{"formula": "Ba2Bi2O2S3(010) surface", "sg": "C2/m, monoclinic", "case": "Ba2Bi2O2S3 termination above Ba2Bi2O2S3, from the bulk band edges", "xc": "hybrid DFT (HSE06)", "conduction band minimum below the vacuum level [eV]": 2.37}
{"formula": "chalcopyrite beryllium silicon nitride", "sg": "I-42d, tetragonal", "case": "N_Si center, in the growth that favours it most", "xc": "r2SCAN with HSE06 band edges", "defect formation energy ΔHD,q (q = +1, EF = EV) [eV]": 5.36, "defect formation energy ΔHD,q (q = 0, EF = EV) [eV]": 8.27, "defect formation energy ΔHD,q (q = -1, EF = EV) [eV]": 12.04}
{"formula": "Ru0.75Ge0.25O2", "sg": "P42/mnm", "case": "random alloy", "xc": "DFT (r2SCAN)", "average sphere-integrated spin moment magnitude per Ru atom [μ_B]": 0.91}
{"formula": "Ta6MoPt(001) surface", "sg": "I4/mmm, tetragonal", "case": "MoPt termination above 2 Ta", "xc": "DFT (r2SCAN)", "vacuum work function [eV]": 4.08}
{"formula": "SrSn(PO4)2(311) surface", "sg": "C2/c, monoclinic", "case": "half a plane of O termination above half a plane of O and O, from the bulk band edges", "xc": "hybrid DFT (HSE06)", "conduction band minimum below the vacuum level [eV]": 3.29}
{"formula": "Rb2Gd4Cu4S9(20-1) surface", "sg": "C2/m, monoclinic", "case": "S termination above S and Cu", "xc": "DFT (r2SCAN)", "outward displacement of the outermost S atoms relative to the slab centre [angstrom]": -0.13}
{"formula": "La3CuSnSe7", "sg": "P63, hexagonal", "case": "Sn_La center", "xc": "r2SCAN+rVV10 with HSE06 band edges", "number of unpaired electrons per defect of charge +1": 0.00, "number of unpaired electrons per defect of charge 0": 1, "number of unpaired electrons per defect of charge -1": 0.00}
{"formula": "In0.75Rh0.25N", "sg": "P63mc", "case": "random alloy", "xc": "DFT (r2SCAN)", "cell volume per atom [Å3/atom]": 14.8}
{"formula": "orthorhombic MgGeN2", "sg": "Pna21", "case": "C on N's site, site 4a at 0.1 0.14 0.41, in the growth that favours it most", "xc": "r2SCAN with HSE06 band edges", "defect formation enthalpy with the Fermi energy at midgap [eV]": 2.67}
{"formula": "Ca3CoIrO6", "sg": "R-3c", "case": "(01-12) surface, ending in O over Ca, from the bulk band edges", "xc": "DFT (r2SCAN)", "valence band maximum below the vacuum level [eV]": 4.62}
{"formula": "CaCu5-type NdPt5(10-11) surface", "case": "half a plane of Pt termination above Pt and Pt", "xc": "DFT (r2SCAN)", "vacuum work function [eV]": 5.09}
{"formula": "La2RhN3(101) surface", "sg": "Immm, orthorhombic", "case": "La termination above N", "xc": "DFT (r2SCAN)", "outward displacement of the outermost La atoms relative to the slab centre [angstrom]": -0.18}
{"formula": "Sc3RuC4", "sg": "C2/m", "case": "(100) surface, ending in Sc over 2 C", "xc": "DFT (r2SCAN)", "surface energy [J m⁻²]": 1.92}
{"formula": "(Ga0.625Y0.375)2Se3", "sg": "Cc, monoclinic", "case": "randomly substituted solid solution", "xc": "DFT (r2SCAN)", "remark": "The cell didn't keep the structure that is given, since its atoms moved up to 2.6 Å from their sites, so its values are those of a distorted form", "E_f [eV atom⁻¹]": -1.13}
{"formula": "ZnTa2N4(110) surface", "sg": "Fd-3m, cubic", "case": "half a plane of Ta termination above N, from the bulk band edges", "xc": "hybrid DFT (HSE06)", "conduction band minimum below the vacuum level [eV]": 3.32}
{"formula": "delafossite AgScO2", "sg": "R-3m", "case": "(01-15) surface, ending in half a plane of Ag over O", "xc": "DFT (r2SCAN)", "surface energy [J m⁻²]": 1.13}
{"formula": "Bi3SbO7", "sg": "P-1, triclinic", "case": "W_Sb center, site 1a at 0 0 0", "xc": "r2SCAN with HSE06 band edges", "300 K emission peak width (FWHM) for capture of a VBM hole by the 0 charge state [eV]": 0.57}
{"formula": "BaMgO2", "sg": "P4/nmm, tetragonal", "case": "Mg_i center, in the growth that favours it most", "xc": "r2SCAN with HSE06 band edges", "remark": "further charges may be stable", "defect formation enthalpy with the Fermi energy at midgap [eV]": 0.21}
{"formula": "foordite (SnNb2O6)", "case": "Tb on Sn's site, in the growth that favours it most", "xc": "r2SCAN with HSE06 band edges", "remark": "further charges may be stable", "defect formation energy ΔHD,q (q = +1, EF = EV) [eV]": -0.65}
{"formula": "BaF2", "case": "Ba migration by the vacancy mechanism, fluorite-type, charge -2", "xc": "RPA+ on HSE06's orbitals", "remark": "not checked against measurements", "migration energy for a single jump over the shortest distance (4.38 Å) [eV]": 2.16}
{"formula": "2H-WS2", "sg": "P63/mmc", "case": "S on W's site", "xc": "DD-RSH-CAM", "E(0/-) - E_VBM [eV]": 0.95, "E_CBM - E(0/-) [eV]": 0.67}
{"formula": "InAsSe", "sg": "Pnma, orthorhombic", "xc": "r2SCAN+rVV10", "calculated band gap of the monolayer [eV]": 1.42, "calculated monolayer direct band gap [eV]": 1.43}
{"formula": "SrSnO3 (strontium stannate)", "sg": "Imma, orthorhombic", "case": "Cl_O center, site 8g at 0.25 0.04 0.25, in the growth that favours it most", "xc": "r2SCAN with HSE06 band edges", "remark": "further charges may be stable; The perfect crystal gains by a distortion that a defect or a carrier set off in another calculation, so it is probably unstable at 0 K, and these numbers are for the undistorted form", "defect formation enthalpy with the Fermi energy at midgap [eV]": 1.60}
{"formula": "U2O2Te", "sg": "I4/mmm", "case": "(101) surface, ending in half a plane of Te over O", "xc": "DFT (r2SCAN)", "tensile surface stress τ averaged over in-plane directions [N/m]": 0.7}
{"formula": "4H-silicon carbide", "case": "F_C–Al_Si center", "xc": "DFT (r2SCAN)", "minimum computed energy of the pair at 3.61 Å relative to the pair at its shortest separation (total charge +2) [eV]": 1.03}
{"formula": "In2SnO5", "sg": "Cmcm, orthorhombic", "case": "H_i center", "xc": "r2SCAN with HSE06 band edges", "E(+/0) - E_VBM [eV]": 2.89, "E_CBM - E(+/0) [eV]": 0.03}
{"formula": "BaMg2Sb2", "sg": "P-3m1", "case": "La on Ba's site", "xc": "r2SCAN+rVV10 with HSE06 band edges", "E(+/0) - E_VBM [eV]": 1.34, "E_CBM - E(+/0) [eV]": 0.02}
{"formula": "SrY2RhO6(010) surface", "sg": "P21/c, monoclinic", "case": "O termination above O, O and Y", "xc": "DFT (r2SCAN)", "outward displacement of the outermost O atoms relative to the slab centre [angstrom]": -0.67}
{"formula": "CaGa2As2", "sg": "P63/mmc, hexagonal", "case": "hole self-trapping", "xc": "DFT (r2SCAN)", "remark": "no self-trapped carrier was found", "energy gain upon self-trapping [eV]": 0.00}
{"formula": "AuGeAs", "sg": "C2, monoclinic", "case": "O_As center, in the growth that favours it most", "xc": "r2SCAN with HSE06 band edges", "defect formation enthalpy with the Fermi energy at midgap [eV]": 2.12}
{"formula": "LaNiSb(110) surface", "sg": "F-43m, cubic", "case": "LaNiSb termination above LaNiSb, from the bulk band edges", "xc": "DFT (r2SCAN)", "conduction band minimum below the vacuum level [eV]": 2.81}
{"formula": "TiMnPd6(112) surface", "sg": "P4/mmm, tetragonal", "case": "TiMnPd6 termination above TiMnPd6", "xc": "DFT (r2SCAN)", "surface energy [J m⁻²]": 1.68}